{"formula": "lanthanum monosilicate (La2SiO5)", "sg": "C2/c, #15", "case": "n-type carriers", "xc": "HSE06+SOC", "S (300 K, doping 1e+21 cm⁻³) [μV K⁻¹]": 1}
{"formula": "CaLu2O4", "sg": "Fd-3m", "case": "holes", "xc": "HSE06+SOC", "S (300 K, doping 1e+21 cm⁻³) [μV K⁻¹]": 197}
{"formula": "BiCa2BaAs", "sg": "P4mm, #99", "case": "n-type carriers", "xc": "HSE06+SOC", "S (300 K, doping 1e+18 cm⁻³) [μV K⁻¹]": -301, "S (300 K, doping 1e+19 cm⁻³) [μV K⁻¹]": -127, "S (300 K, doping 1e+20 cm⁻³) [μV K⁻¹]": -54}
{"formula": "ilmenite sodium metabismuthate", "case": "p-type carriers", "xc": "HSE06+SOC", "remark": "The holes are so heavy that they may hop rather than move in bands, which the calculation assumes", "S (300 K, doping 1e+18 cm⁻³) [μV K⁻¹]": 836, "S (300 K, doping 1e+19 cm⁻³) [μV K⁻¹]": 637, "S (300 K, doping 1e+20 cm⁻³) [μV K⁻¹]": 439, "S (300 K, doping 1e+21 cm⁻³) [μV K⁻¹]": 240}
{"formula": "Ba5Nb2O10", "sg": "Cmc21", "case": "electrons", "xc": "r2SCAN+SOC", "S (300 K, doping 1e+18 cm⁻³) [μV K⁻¹]": -516, "S (300 K, doping 1e+19 cm⁻³) [μV K⁻¹]": -320, "S (300 K, doping 1e+20 cm⁻³) [μV K⁻¹]": -146, "S (300 K, doping 1e+21 cm⁻³) [μV K⁻¹]": -47}
{"formula": "In2CaP2", "sg": "R-3m, #166", "case": "n-type carriers", "xc": "HSE06+SOC", "S (300 K, doping 1e+18 cm⁻³) [μV K⁻¹]": -417, "S (300 K, doping 1e+19 cm⁻³) [μV K⁻¹]": -226}
{"formula": "Sc3YS6", "sg": "P2_1/m, #11", "case": "p-type carriers", "xc": "HSE06+SOC", "S (300 K, doping 1e+21 cm⁻³) [μV K⁻¹]": 9}
{"formula": "LaCa3P2N", "sg": "Immm, #71", "case": "p-type carriers", "xc": "HSE06+SOC", "S (300 K, doping 1e+18 cm⁻³) [μV K⁻¹]": 499, "S (300 K, doping 1e+19 cm⁻³) [μV K⁻¹]": 306, "S (300 K, doping 1e+20 cm⁻³) [μV K⁻¹]": 140, "S (300 K, doping 1e+21 cm⁻³) [μV K⁻¹]": 45}
{"formula": "WNiP2", "sg": "P63/mmc", "case": "holes", "xc": "HSE06+SOC", "S (300 K, doping 1e+18 cm⁻³) [μV K⁻¹]": -2, "S (300 K, doping 1e+19 cm⁻³) [μV K⁻¹]": -3, "S (300 K, doping 1e+20 cm⁻³) [μV K⁻¹]": -3, "S (300 K, doping 1e+21 cm⁻³) [μV K⁻¹]": -4}
{"formula": "AuTe2Cl", "sg": "Cmcm, #63", "case": "p-type carriers", "xc": "HSE06+SOC", "S (300 K, doping 1e+18 cm⁻³) [μV K⁻¹]": 6, "S (300 K, doping 1e+19 cm⁻³) [μV K⁻¹]": 8}
{"formula": "Ga2Ca5As6", "sg": "Pbam, #55", "case": "p-type carriers", "xc": "HSE06+SOC", "S (300 K, doping 1e+21 cm⁻³) [μV K⁻¹]": 7}
{"formula": "barium cerium oxide (BaCeO3)", "sg": "Imma, #74", "case": "n-type carriers", "xc": "HSE06+SOC", "remark": "The electrons are so heavy that they may hop rather than move in bands, which the calculation assumes", "S (300 K, doping 1e+18 cm⁻³) [μV K⁻¹]": -774, "S (300 K, doping 1e+19 cm⁻³) [μV K⁻¹]": -575, "S (300 K, doping 1e+20 cm⁻³) [μV K⁻¹]": -378, "S (300 K, doping 1e+21 cm⁻³) [μV K⁻¹]": -190}
{"formula": "MoCu2Te4", "sg": "I-42m, #121", "case": "n-type carriers", "xc": "HSE06+SOC", "S (300 K, doping 1e+18 cm⁻³) [μV K⁻¹]": -543, "S (300 K, doping 1e+19 cm⁻³) [μV K⁻¹]": -350, "S (300 K, doping 1e+20 cm⁻³) [μV K⁻¹]": -186, "S (300 K, doping 1e+21 cm⁻³) [μV K⁻¹]": -83}
{"formula": "Mg4B6O12S", "sg": "I-43m, #217", "case": "p-type carriers", "xc": "HSE06+SOC", "S (300 K, doping 1e+18 cm⁻³) [μV K⁻¹]": 707, "S (300 K, doping 1e+19 cm⁻³) [μV K⁻¹]": 510, "S (300 K, doping 1e+20 cm⁻³) [μV K⁻¹]": 315, "S (300 K, doping 1e+21 cm⁻³) [μV K⁻¹]": 145}
{"formula": "In5S5Br", "sg": "Pmn2_1, #31", "case": "p-type carriers", "xc": "HSE06+SOC", "S (300 K, doping 1e+21 cm⁻³) [μV K⁻¹]": 19}
{"formula": "Nb4Sr5O15", "sg": "P-3c1, #165", "case": "p-type carriers", "xc": "r2SCAN+SOC", "remark": "The holes are so heavy that they may hop rather than move in bands, which the calculation assumes", "S (300 K, doping 1e+18 cm⁻³) [μV K⁻¹]": 776, "S (300 K, doping 1e+19 cm⁻³) [μV K⁻¹]": 578, "S (300 K, doping 1e+20 cm⁻³) [μV K⁻¹]": 379, "S (300 K, doping 1e+21 cm⁻³) [μV K⁻¹]": 179}
{"formula": "Rh8Sr3B6", "sg": "Fmmm, #69", "case": "p-type carriers", "xc": "r2SCAN+SOC", "remark": "The undoped crystal's own electrons and holes change the coefficient by 10 μV/K or more up to 10²¹ per cm³ at 300 K, up to 10²¹ at 600 K and up to 10²¹ at 900 K, and the second set's often at heavier doping and lower temperature too. Those values, of which some even have their sign reversed, hang on the overlap, and on giving electrons and holes the same relaxation time. r2SCAN can close a real gap", "S (300 K, doping 1e+18 cm⁻³) [μV K⁻¹]": 3, "S (300 K, doping 1e+19 cm⁻³) [μV K⁻¹]": 3, "S (300 K, doping 1e+21 cm⁻³) [μV K⁻¹]": -2}
{"formula": "In2BaSe2S2", "sg": "Cccm, #66", "case": "n-type carriers", "xc": "HSE06+SOC", "S (300 K, doping 1e+21 cm⁻³) [μV K⁻¹]": -23}
{"formula": "CuLi3O3", "sg": "P4_2/mnm, #136", "case": "p-type carriers", "xc": "HSE06+SOC", "remark": "The holes are so heavy that they may hop rather than move in bands, which the calculation assumes", "S (300 K, doping 1e+18 cm⁻³) [μV K⁻¹]": 799, "S (300 K, doping 1e+19 cm⁻³) [μV K⁻¹]": 600, "S (300 K, doping 1e+20 cm⁻³) [μV K⁻¹]": 402, "S (300 K, doping 1e+21 cm⁻³) [μV K⁻¹]": 207}
{"formula": "Pd3CdO4", "sg": "Pm-3n, #223", "case": "n-type carriers", "xc": "HSE06+SOC", "S (300 K, doping 1e+18 cm⁻³) [μV K⁻¹]": -401, "S (300 K, doping 1e+19 cm⁻³) [μV K⁻¹]": -213, "S (300 K, doping 1e+20 cm⁻³) [μV K⁻¹]": -69}
{"formula": "BaSb2B4O12", "sg": "C2/c, #15", "case": "n-type carriers", "xc": "r2SCAN+SOC", "S (300 K, doping 1e+21 cm⁻³) [μV K⁻¹]": -19}
{"formula": "Mg2Ba2Sb3", "sg": "C2/m, #12", "case": "p-type carriers", "xc": "HSE06+SOC", "S (300 K, doping 1e+21 cm⁻³) [μV K⁻¹]": 0}
{"formula": "NiNbB2", "sg": "Pnma, #62", "case": "n-type carriers", "xc": "r2SCAN+SOC", "remark": "The undoped crystal's own electrons and holes change the coefficient by 10 μV/K or more up to 10²¹ per cm³ at 300 K, up to 10²¹ at 600 K and up to 10²¹ at 900 K, and the second set's often at heavier doping and lower temperature too. Those values hang on the overlap, and on giving electrons and holes the same relaxation time. r2SCAN can close a real gap", "S (300 K, doping 1e+20 cm⁻³) [μV K⁻¹]": -2, "S (300 K, doping 1e+21 cm⁻³) [μV K⁻¹]": -5}
{"formula": "Sb3O4F", "sg": "P2_1/c, #14", "case": "p-type carriers", "xc": "HSE06+SOC", "S (300 K, doping 1e+18 cm⁻³) [μV K⁻¹]": 554, "S (300 K, doping 1e+19 cm⁻³) [μV K⁻¹]": 357, "S (300 K, doping 1e+20 cm⁻³) [μV K⁻¹]": 172, "S (300 K, doping 1e+21 cm⁻³) [μV K⁻¹]": 35}
{"formula": "SnSr2S3F2", "sg": "Pnma, #62", "case": "n-type carriers", "xc": "r2SCAN+SOC", "S (300 K, doping 1e+18 cm⁻³) [μV K⁻¹]": -467, "S (300 K, doping 1e+19 cm⁻³) [μV K⁻¹]": -274, "S (300 K, doping 1e+20 cm⁻³) [μV K⁻¹]": -115, "S (300 K, doping 1e+21 cm⁻³) [μV K⁻¹]": -27}
{"formula": "Sn2As2Te5", "sg": "P-3m1, #164", "case": "n-type carriers", "xc": "r2SCAN+SOC", "remark": "The undoped crystal's own electrons and holes change the coefficient by 10 μV/K or more up to 10¹⁹ per cm³ at 300 K, up to 10²⁰ at 600 K and up to 10²⁰ at 900 K, and the second set's often at heavier doping and lower temperature too. Those values, of which some even have their sign reversed, hang on the gap, and on giving electrons and holes the same relaxation time. r2SCAN usually makes a gap too narrow", "S (300 K, doping 1e+21 cm⁻³) [μV K⁻¹]": -55}
{"formula": "PdMgSr3O6", "sg": "R-3c, #167", "case": "p-type carriers", "xc": "HSE06+SOC", "S (300 K, doping 1e+18 cm⁻³) [μV K⁻¹]": 712, "S (300 K, doping 1e+19 cm⁻³) [μV K⁻¹]": 514, "S (300 K, doping 1e+20 cm⁻³) [μV K⁻¹]": 316, "S (300 K, doping 1e+21 cm⁻³) [μV K⁻¹]": 123}
{"formula": "tricalcium dinitride (Ca3N2)", "sg": "C2/m, #12", "case": "n-type carriers", "xc": "r2SCAN+SOC", "S (300 K, doping 1e+21 cm⁻³) [μV K⁻¹]": -49}
{"formula": "Ir3ErB2", "sg": "P6/mmm, #191", "case": "n-type carriers", "xc": "HSE06", "S (300 K, doping 1e+18 cm⁻³) [μV K⁻¹]": -4, "S (300 K, doping 1e+19 cm⁻³) [μV K⁻¹]": -4, "S (300 K, doping 1e+20 cm⁻³) [μV K⁻¹]": -4, "S (300 K, doping 1e+21 cm⁻³) [μV K⁻¹]": -4}
{"formula": "MgH4C4O6", "sg": "C2/c, #15", "case": "n-type carriers", "xc": "r2SCAN+SOC", "S (300 K, doping 1e+21 cm⁻³) [μV K⁻¹]": -138}
{"formula": "CaCuN", "sg": "P42/mmc", "case": "holes", "xc": "HSE06+SOC", "S (300 K, doping 1e+18 cm⁻³) [μV K⁻¹]": 725, "S (300 K, doping 1e+19 cm⁻³) [μV K⁻¹]": 526, "S (300 K, doping 1e+20 cm⁻³) [μV K⁻¹]": 330, "S (300 K, doping 1e+21 cm⁻³) [μV K⁻¹]": 151}
{"formula": "δ-Sb2Te", "case": "n-type carriers", "xc": "r2SCAN+SOC", "remark": "The undoped crystal's own electrons and holes change the coefficient by 10 μV/K or more up to 10¹⁹ per cm³ at 300 K, up to 10²⁰ at 600 K and up to 10²⁰ at 900 K, and the second set's often at heavier doping and lower temperature too. Those values, of which some even have their sign reversed, hang on the gap, and on giving electrons and holes the same relaxation time. r2SCAN can close a real gap", "S (300 K, doping 1e+18 cm⁻³) [μV K⁻¹]": 18, "S (300 K, doping 1e+21 cm⁻³) [μV K⁻¹]": -43}